First-principles data

According to RPBE//r²SCAN+rVV10, the reaction Hf-N-H* + TaCl5 → Hf-N-TaCl4* + HCl (next cycle's ligand exchange; following N-H* + HfCl4 → N-HfCl3* + HCl and then N-HfCl3* + NH3 → N-HfCl2(NH2)* + HCl and then N-HfCl2(NH2)* + NH3 → N-HfCl(NH2)2* + HCl and then N-HfCl(NH2)2* + NH3 → N-Hf(NH2)3* + HCl; the grafted Hf is bonded to one N and two NH2 of the surface) on (0001) surface of β-Si<sub>3</sub>N<sub>4</sub> covered by 6.0 NH<sub>2</sub> and 6.0 NH per nm² (lateral cell area of 1.50 nm²) (remark: r2SCAN+rVV10 missed its lab check on barriers; a higher saddle may lie on the way; other bonds change too; the path ends above the lowest product, and the step's own rise may be far lower) has an overall barrier (largest rise from any state to a later one, desorption included) of 1.12 eV.
According to rev-vdW-DF2//r²SCAN+rVV10, the reaction O-H* + O-Hf(OH)3* → (O)2Hf(OH)2* + H2O (condensation; following O-H* + HfCl4 → O-HfCl3* + HCl and then O-HfCl3* + H2O → O-HfCl2(OH)* + HCl and then O-HfCl2(OH)* + H2O → O-HfCl(OH)2* + HCl and then O-HfCl(OH)2* + H2O → O-Hf(OH)3* + HCl; the grafted Hf is bonded to one O and two OH of the surface) on OH-terminated α-Al<sub>2</sub>O<sub>3</sub>(0001) with a bridging-OH coverage of 15.3 per nm² (lateral cell area of 1.37 nm²) (remark: not checked against measurements; the path ends above the lowest product, and the step's own rise may be far lower) has an overall barrier (largest rise from any state to a later one, desorption included) of 1.56 eV.
At the ωB97M-V//r²SCAN+rVV10 level, the ligand transfer F* + NbCl5 → Cl* + NbFCl4, which hands Cl to the added Al atom (originally bonded to 5 F) on α-AlF3(01-12) with one added AlF3 unit (1.92 nm² cell) (remark: r2SCAN+rVV10 missed its lab check on barriers; a higher saddle may lie on the way; a lower path may exist; a more strongly bound state lies off this path; the barrier may be largely the molecule's release from another site) shows an overall barrier (largest rise from any state to a later one, desorption included) of 1.81 eV.
At the r²SCAN+rVV10 on rescaled rev-vdW-DF2 geometries level, outward diffusion of B at the ferromagnetic Ni(100) surface (1.8 B atoms/nm², from its most stable site up to 2.15 Å deep to that on the surface) (remark: not checked against measurements; a host atom moved far off its site) shows an overall barrier (without zero-point energy) of 0.66 eV.
At the r²SCAN+rVV10 on rescaled rev-vdW-DF2 geometries level, N out-diffusion at the stepped Rh(211) surface (nitrogen at 1.4 atoms/nm², resurfacing from the most favorable site at most 2.15 Å deep to the most favorable surface site) (remark: the same calculation in rev-vdW-DF2 missed its lab check; the slab may have a lower magnetic state) shows an overall barrier (without zero-point energy) of 0.23 eV.
At the rev-vdW-DF2 level, outward N diffusion at Ru(10-11) (7 N adatoms per cell (10.6 nm⁻²), the most weakly bound one resurfacing from its preferred site at most 2.15 Å deep to its preferred surface site while the rest remain adsorbed) (remark: not checked against measurements; the highest saddle may be that of a move along the surface) shows an overall barrier (without zero-point energy) of 1.20 eV, a zero-point correction to the barrier of -0.05 eV and a rate prefactor (300 °C) of 1.1e+13 s⁻¹.
At the r²SCAN+rVV10 on rescaled rev-vdW-DF2 geometries level, N diffusion toward the surface at the Si-terminated (021) face of C49-phase TiSi<sub>2</sub> (axes a < c < b, 1.2 N atoms/nm², from its most stable site up to 2.37 Å deep to that on the surface) (remark: not checked against measurements; the real surface would probably be partly covered by its own adatoms) shows an overall barrier (without zero-point energy) of 0.95 eV.
According to rev-vdW-DF2//r²SCAN+rVV10, the reaction O-Zr(C5H5)(NMe2)2* + H2O → O-Zr(C5H5)(NMe2)(OH)* + HNMe2 (co-reactant's ligand exchange; following O-H* + ZrCp(NMe2)3 → O-Zr(C5H5)(NMe2)2* + HNMe2; the grafted Zr is bonded to two O of the surface) on amorphous InGaZnO<sub>4</sub> with 6.9×10¹⁴ OH/cm² (lateral cell area of 1.16 nm²) (remark: r2SCAN+rVV10 missed its lab check on barriers; a higher saddle may lie on the way; a lower path may exist; one patch of a glass that a learned potential made; the path ends above the lowest product, and the step's own rise may be far lower; the saddle may be that of another motion) has an overall barrier (largest rise from any state to a later one, desorption included) of 1.59 eV.
According to RPBE on rescaled rev-vdW-DF2 geometries, inward transport of hydrogen atoms at the (111)-oriented palladium surface (weakest-bound atom of a 10.1 atoms/nm² H adlayer (6 per supercell), from its preferred adsorption site to its preferred subsurface site in the top 2.15 Å, others still adsorbed) (remark: not checked against measurements) has an overall barrier (without zero-point energy) of 0.35 eV.
At the rev-vdW-DF2 level, near-surface diffusion of N away from the bulk in Ni/Si-terminated NiSi(010) (b < a < c setting, least strongly bound N of an adlayer of 10.4 nm⁻² (6/cell), others kept on the surface, most stable subsurface site (≤ 2.15 Å deep) → most stable surface site) (remark: not checked against measurements; a host atom moved far off its site; metastable, as a structure with a displaced host atom lies lower; a lower route may have been missed; a lower minimum on the inner side makes the barrier from there higher; the saddle leads to a state with a displaced host atom) shows an overall barrier (without zero-point energy) of 0.82 eV, a zero-point correction to the barrier of -0.01 eV and a rate prefactor (300 °C) of 6.8e+12 s⁻¹.
At the RPBE on rescaled rev-vdW-DF2 geometries level, C in-diffusion at Al/Ru-terminated RuAl(110) (C coverage 1.3 × 10¹⁴ cm⁻², on-surface → subsurface (to 2.15 Å depth), lowest-energy site for each) (remark: not checked against measurements) shows an overall barrier (without zero-point energy) of 1.35 eV.
At the BEEF-vdW on rescaled rev-vdW-DF2 geometries level, outward N diffusion at Cu(100) (3 N adatoms per cell (5.1 nm⁻²), the most weakly bound one resurfacing from its preferred site at most 2.15 Å deep to its preferred surface site while the rest remain adsorbed) (remark: not checked against measurements) shows an overall barrier (without zero-point energy) of 0.47 eV.
At the RPBE on rescaled rev-vdW-DF2 geometries level, outward F diffusion at the Ni-terminated (100) surface of δ-Ni<sub>2</sub>Si (b < a < c setting, least strongly bound F of an adlayer of 9.6 nm⁻² (5/cell), others kept on the surface, most stable subsurface site (≤ 2.15 Å deep) → most stable surface site) (remark: not checked against measurements; the layer reconstructs the surface, and other reconstructions may be lower; a whole plane shifted sideways, so it may depend on the slab's size; the saddle leads to a state with another adatom moved) shows an overall barrier (without zero-point energy) of 0.22 eV.
According to r²SCAN+rVV10, the reaction O-H* + Ti(OiPr)4 → O-Ti(OiPr)3* + iPrOH (first ligand exchange) on hydroxylated wurtzite ZnO(0001), with 5.6 bridging OH per nm² (1.08 nm² cell) (remark: this method missed its lab check on barriers; the polar slab has an unscreened field) has an overall barrier (largest rise from any state to a later one, desorption included) of 0.96 eV.
According to rev-vdW-DF2, outward migration of atomic fluorine at the aluminum-terminated (100) surface of NiAl (4.5 F/nm² adlayer (3/cell), weakest-bound atom, 2.15–4.3 Å deep → subsurface ≤ 2.15 Å deep, most stable site of each range, rest on the surface) (remark: not checked against measurements) has an overall barrier (without zero-point energy) of 0.12 eV, a zero-point correction to the barrier of -0.01 eV and a rate prefactor (300 °C) of 4.5e+12 s⁻¹.
At the HSE06-D3(BJ)//r²SCAN+rVV10 with a ωB97M-V cluster correction level, the reaction S-H* + Ti(NMe2)4 → S-Ti(NMe2)3* + HNMe2 (first ligand exchange) on germanium (100)-(2×1) surface passivated with one SH and one H per dimer, SH groups in a line on one side of the dimer row (lateral cell area of 1.28 nm²) (remark: r2SCAN+rVV10 missed its lab check on barriers; no saddle was found; the barrier from the intact adsorbed state is unknown) shows an overall barrier (largest rise from any state to a later one, desorption included) of 0.53 eV.